First-principles data

PBE0-D3(BJ)//ωB97X-D3(BJ) gives gaseous GeOCl (name: chlorooxogermanium) (remark: not checked against measurements) a VIE of 10.47 eV, an IE_ad of 9.55 eV, a vertical EA of 2.95 eV, an adiabatic electron affinity EA_ad of 3.35 eV and a VDE of the anion of 3.67 eV.

rev-vdW-DF2 predicts that the band of the bend of NH bonded to two Si (mixed with the antisymmetric Si-N stretch of NH bonded to two Si; 9 modes per cell) on β-Si3N4(0001) with 6.0 Si-H and 6.0 NH per nm² (1.5 nm² cell) (remark: such values missed their lab check in r2SCAN+rVV10) has an intensity-weighted ⟨ν̃_harm⟩ of 1128 cm-1.

dielectric-dependent range-separated hybrid r2SCAN gives an adatom of H on free-standing monolayer WSe2 (2H) under 2% biaxial tension a highest thermodynamically stable charge state of 1 e and a lowest stable charge state of -1 e.

r2SCAN on r2SCAN+rVV10 geometries gives the reaction Si-H + HCl → Si-Cl + H2 of one molecule with one Si-H bond in amorphous SiCN:H with a hydrogen content of 39 at.% (simulation cell Si₃₆N₂₂C₂₈H₅₄) (lowest found in a search over such bonds) (remark: barely checked against measurements; the glass is a bond-switching model; probably about 0.2 eV too low, to judge by coupled cluster on molecules) an energy of the transition state with respect to the separated reactants (free molecule and glass) of 0.89 eV.

optB88-vdW on rev-vdW-DF2 geometries predicts that an ordered monolayer of the alcohol C18H38O (R-OH → RO* + ½ H2, R = octadecyl) on pristine (110) facet of Mo (3.58 molecules per nm², 1 per cell) (remark: not checked against measurements) has a ΔE_rxn per molecule (vs uncoated surface + gas, negative if favourable) of -3.84 eV.

ωB97M-V//r2SCAN+rVV10 gives the reaction [C4H7O2]* + Mo(CO)6 → [C4H7O2]Mo(CO)5* + CO at a full inhibitor layer of butanoic acid (bound by nPrCOOH + OH* → C4H7O2* + H2O; 3.4 per nm²) on a-SiO₂ (4.1 OH/nm²) (1.45 nm² cell) (remark: not checked against measurements; an unconfirmed saddle; one patch of a glass that a learned potential made; the slab has a lower form) a transition-state energy relative to the separated reactants of 0.33 eV and a ΔE‡ (from the adsorbed state) of 0.92 eV.

HSE06 on r2SCAN geometries predicts that InGaZnO4 (R3m) with Hf on 25% of the Ga sites (3.1×10²¹ cm⁻³) (crystal with Ga and Zn in separate layers, periodic array of neutral dopants, at the undoped r2SCAN lattice, no spin-orbit coupling) (remark: not checked against measurements) has a cell volume times rms matrix element of the dopant potential between conduction states separated by 1.12 Å⁻¹ and lying 2.69 eV from the band edge of 62 eV Å³.

r2SCAN predicts that Au_Hf in tetragonal HfO₂ (remark: this charge state isn't settled) has a d_min(Au–O), q = -2 of 2.12 Å, a distance of the Au atom from the lattice site, charge -2 of 0.24 Å, a d_min(Au–O), q = -3 of 2.40 Å and a distance of the Au atom from the lattice site, charge -3 of 0.03 Å.

r2SCAN predicts that Nb solute atom at an Ta lattice site, coherent TB on (112), in Ta (Im3̄m) (after sliding sideways from the ideal structure) (remark: not checked against measurements) has an E_seg at the site nearest the fault plane, negative for binding of 0.050 eV and a ΔE_seg (most favorable site near the fault, negative = segregation favored) of -0.042 eV.

r2SCAN predicts that an O atom (bonded to 1 In and 3 Ga; 3.86 Å from the defect) at interstitial H (charge -1; as H on metal; nearest metals Zn at 1.7 Å, Ga at 1.9 Å, Ga at 2.5 Å, Ga at 2.8 Å and Zn at 3.1 Å) in amorphous InGaZnO_x (In/Ga/Zn molar ratio 1/2/1) (remark: not checked against measurements; a learned potential made the glass; usually not the lowest form at this charge; includes a lasting rearrangement of the glass; without the cell's charged background, about 0.2 eV higher per unit of positive charge; with the core hole its sign may differ) has an O 1s XPS binding energy shift (initial-state approximation) referenced to the mean of all O sites in the defect-free film of 0.23 eV and a change in the atom's initial-state O 1s binding energy on introducing the defect of -0.30 eV.

RPBE gives HCHO adsorbed on bare Ir(111) (coverage 0.98 per nm², intact) (remark: at best metastable, as a reacted form is lower in r2SCAN+rVV10) a shortest adsorbate–surface C–Ir distance of 2.11 Å.

HSE06 on r2SCAN+rVV10 geometries gives a freestanding Hf₀.₅Zr₀.₅O₂ membrane with (001) faces and 2 cation layers, derived from the polar oIII polymorph (Pca2_1) (polar axis c, Hf and Zr in alternate planes, 1×2 cell, with 1 × (O²⁻ added on the positive face and O²⁻ taken off on the negative face) per 53 Å² cell, faces named by its polarization as cut) (remark: not checked against measurements; the film left that phase as it relaxed, and what it became depends on the search; rough, as the bare film leaves this phase) a total-energy difference from the pristine slab per charge pair introduced at the surfaces (negative = stabilizing) of -0.853 eV.

r2SCAN with semicore states gives an O atom (bonded to 1 In and 2 Ga at 1.86 to 2.07 Å) in amorphous indium gallium oxide with an atomic In:Ga ratio of 1:1 (defect-free, quenched sample 1) (remark: such values missed their lab check; a learned potential made the glass) a ¹⁷O quadrupole coupling C_Q (eQV_zz/h) of 5.69 MHz.

RPBE//PBE0-D3(BJ) predicts that the gas-phase reaction Al(CH3)2I → Al(CH2)I + CH4 (remark: not checked against measurements) has a reaction enthalpy at 298 K of 243.3 kJ mol⁻¹.

optB86b-vdW predicts that a parallel-oriented vdW heterobilayer of SnSe₂ on GaSe whose stacking order changes from AbbA BcA to AbbA CaB by in-plane translation (sites lettered from the bottom, anions in capitals, strained to a common lattice) (remark: not checked against measurements; sensitive to the choice of valence shells) has an interlayer binding energy (in AbbA BcA stacking) of 19.42 meV/Å², a sliding barrier (out of AbbA BcA stacking) of 18.17 meV per unit cell, a sliding barrier per area (out of AbbA BcA stacking) of 1.453 meV/Å², a sliding barrier (out of AbbA CaB stacking) of 12.82 meV per unit cell and a peak interlayer shear stress (out of AbbA BcA stacking) of 303 MPa.

HSE06 gives Fᵢ in corundum (Al₂O₃) (remark: a lower state may be missing; a charge may not be stable; the carriers may be the host's own; the host's gap may be too narrow; this method missed its lab check) a (3+/2+) defect level above the top of the valence band of 0.72 eV and a (3+/2+) defect level below the bottom of the conduction band of 7.39 eV.

rev-vdW-DF2//r2SCAN+rVV10 gives the reaction HfCp(NMe2)3 → Hf(C5H5)(NMe2)2* + NMe2* (HfCp(NMe2)3 = (cyclopentadienyl)tris(dimethylamido)hafnium) at a full inhibitor layer of butanethiol (bound by BuSH → C4H9S* + ½ H2; 5.7 per nm²) on clean (0001) surface of ruthenium (1.57 nm² cell) (remark: not checked against measurements; a surface atom is drawn up, over an unknown barrier; from a constrained structure, not a true saddle; the inhibitors move aside, over an unknown barrier) a transition-state energy relative to the separated reactants of 7.97 eV, a ΔE‡ (from the adsorbed state) of 8.57 eV and an inhibitor-induced shift in transition-state energy (inhibited minus uninhibited surface, each at its best site) of 9.75 eV.

scalar-relativistic r2SCAN gives the isolated neutral Se–Zr diatomic system (lowest electronic state found) a HOMO level at 0.3 Å separation of -1.60 eV, a HOMO level at 0.35 Å separation of -4.22 eV, a HOMO level at 0.4 Å separation of -4.41 eV, a HOMO level at 0.45 Å separation of -4.06 eV, a HOMO level at 0.5 Å separation of -3.95 eV and a HOMO level at 0.6 Å separation of -4.84 eV.

HSE06 gives a-In-Sn-O with an In:Sn atomic ratio of 1:1 (remark: a learned potential made the glass; not checked against measurements) a mean m*e (electron effective mass) of 0.222 m₀.

rev-vdW-DF2 predicts that the reaction hfac* → CF3C(O)CC(CF3)O* + H* on Al-terminated θ-CuAl2(001) (hfac: hexafluoroacetylacetonate) (remark: this method missed its lab check; the surface itself rearranges; the saddle has no imaginary mode on a rigid slab; a much lower path may exist) has an intrinsic activation energy of the surface step, from the adsorbed reactant of 2.13 eV.

transition-state theory on optB88-vdW//r2SCAN+rVV10 predicts that the reaction [CH3S]* + MoCl5 → Cl* + [CH3S]MoCl4 at a full inhibitor layer of methanethiol (bound by MeSH → CH3S* + ½ H2; 8.1 per nm²), less one molecule per cell, on clean (110) surface of tungsten (1.48 nm² cell, gas at 10 Pa) (remark: not checked against measurements; each molecule is taken to wait as the bound ion; from a constrained structure, not a true saddle; the adsorbed precursor is ionized, so this holds only at about one per cell; the products lie above the transition state; the reference layer relaxed to a lower form; with estimated vibrations) has an Arrhenius activation energy of the surface reaction starting from the adsorbed state at 400 °C of 1.57 eV and a base-10 logarithm of the unimolecular rate constant from the adsorbed state in s⁻¹ at 400 °C of -0.4.

CCSD(T)//ωB97X-D3(BJ) gives the gas-phase insertion RuCl2(CO)3 + SiH2 → Ru(SiH2Cl)Cl(CO)3 (remark: the same calculation in ωB97M-V missed its lab check on transition metals' reaction enthalpies) an enthalpy of reaction at 298 K of -367.4 kJ mol⁻¹.

rev-vdW-DF2 with HSE06 band edges gives B on N's site in Si2ON2 (Cmc21) (with the pure elements as reservoirs) (remark: not checked against measurements) a defect formation energy E^f for a mid-gap Fermi level of 5.07 eV and a stable charge state q at midgap EF of -1 e.

r2SCAN gives interstitial Mn diffusion in wurtzite GaN (path: the lowest for long-range travel within one plane, charge +2) (remark: a rival form or path lies close; the supercell may bias an open shell's anisotropy; not checked against measurements) a lowest eigenvalue of the saddle-point elastic dipole tensor relative to the orientation-averaged ground state (positive for lattice expansion) of -0.1 eV, a ΔP2 (ΔP1 ≤ ΔP2 ≤ ΔP3), principal values of the saddle-point elastic dipole minus the orientation-averaged ground-state dipole, positive = expansive of 0.8 eV and a largest principal value of the saddle-point elastic dipole tensor relative to the orientationally averaged ground-state dipole tensor (positive for lattice expansion) of 15.8 eV.

r2SCAN gives a Zn atom (neighbours O at 1.88, 1.94 and 2.04 Å; H at 1.68 Å; nearest metal Zn at 2.76 Å; 1.68 Å from the defect) at an O vacancy holding one H (charge 0; as H on metal; the missing O was bonded to 2 Ga and 1 Zn; nearest metals Ga at 1.6 Å, Ga at 2.0 Å, Zn at 2.2 Å, Ga at 3.3 Å and Ga at 3.5 Å) in amorphous gallium zinc oxide with an atomic Ga:Zn ratio of 1:1 (remark: a learned potential made the glass; it may ionize in a larger cell; this form is never the stable one in HSE06) a l = 0 component of the spin population in the atom's PAW augmentation sphere of 0.013 electrons, an atomic p spin population (PAW sphere) of 0.018 electrons and an atomic d spin population ρd within the PAW radius of 0.006 electrons.

r2SCAN + defect scattering theory predicts that Clᵢ in Pd₂Al₃ (P3̄m1) (remark: not checked against measurements; a host atom left its site as it relaxed) has a Δρ0,avg/c in the dilute limit of 32.4 μΩ cm per at.%, a residual resistivity increase per at.% of defects along [100], dilute limit of 27.7 μΩ cm per at.% and a Δρ0,c per at.% in the dilute limit of 41.8 μΩ cm per at.%.

HSE06 on r2SCAN geometries predicts that a Ga atom (bonded to 6 O at 1.95 to 2.05 Å) in amorphous InGaZnO4 (cooled at 3 K/ps) (defect-free, quenched sample 5) (remark: such values missed their lab check; a learned potential made the glass; the sign means little, as η is near 1) has a C_Q(⁷¹Ga) of -7.7 MHz.

HSE06 predicts that Cᵢ in zinc blende GaAs (F4̄3m) (charge 0, spin 1, about Cs symmetry, nucleus: As with 4 Ga at 2.42 to 2.46 Å, 4.92 Å from the atom with the most spin, mean of 2 alike) has a ⁷⁵As NQCC of 16.0 MHz, a nuclear quadrupole coupling asymmetry η of 0.66, a Voronoi spin population of the atom of 0.033 electrons, a local s-channel spin population (PAW-sphere projection) of 0.003 electrons, a PAW-sphere p spin population of the atom of 0.014 electrons and a Nd↑ − Nd↓ in the atom's PAW sphere of 0.001 electrons.

r2SCAN predicts that the intrinsic-type stacking fault on the (111) plane of GaSb (F4̄3m) (with 2×10²⁰ free electrons per cm³) has an expansion normal to the fault plane of 0.023 Å.

r2SCAN+rVV10//rev-vdW-DF2 gives Zr₅Al₃ (I4/mcm) (remark: a lower electronic state may exist; only collinear orders in a small cell were searched) a net moment m per formula unit of 2.61 μ_B and a largest atom-resolved magnetic moment of 0.56 μ_B.

ωB97M-V/SMD//B3LYP-D4 with no outer waters and a literature proton hydration energy predicts that the aqueous equilibrium [Co(HSO4)(H2O)5]⁺ ⇌ [Co(SO4)(H2O)5] + H⁺ (ligand, in any protonation state: sulfate) (remark: this method missed its lab check; the method's mean absolute error on like measurements is 4.1 log units) has an acid dissociation constant (pKa) at 25 °C of -3.8 and a ΔrG° at 25 °C of -21.8 kJ mol⁻¹.

HSE06 predicts that an O atom (bonded to 2 Si at 1.62 to 1.72 Å with an angle of 144°; 3.4 Å from the defect's centre; 1.2 Å into the amorphous SiO2 from the Si/SiO2 interface at the channel's lower face) at a Si dangling bond (backed by three Si) (charge -1; 0.2 Å into the Si from the Si/SiO2 interface at the channel's lower face) in a stack of HfO₂/nitrided SiO₂/Si(001) (remark: one small model of the interface) has a q_O (IAO, ground state) of -0.89 e.